Simulation summary

Within PBE, Sn<sub>2</sub>ZrGeSi<sub>2</sub>N<sub>8</sub> (Pm, no. 6) (uniaxial [001] strain of -3%) is found to have an E(ε) − E(0) of 3.657 meV/atom and a uniaxial stress σ (positive in tension) of -2.438 GPa.
the manganese iridium iron nitride Mn<sub>6</sub>IrFeN<sub>2</sub> (Fm-3m, no. 225) ((001) in-plane biaxial strain of +2.4%, no out-of-plane cell relaxation) was studied in PET-OMat-S (machine-learned potential), where its E(ε) − E(0) equals 7.661 meV/atom and its average in-plane stress (tensile positive) equals 4.390 GPa.
intermetallic AgInBi<sub>2</sub> (Immm, no. 71) ((001) in-plane biaxial strain of +2%, no out-of-plane cell relaxation) was studied in PBE (remark: doubtful), where its E(ε) − E(0) equals 7.235 meV/atom.
Sn<sub>2</sub>GeSi (Cm, no. 8) (ε = +1.6% along [100], all other strain components zero) was studied in GFN1-xTB (tight binding), where its E(ε) − E(0) equals 2.254 meV/atom and its uniaxial stress σ (positive in tension) equals 1.593 GPa.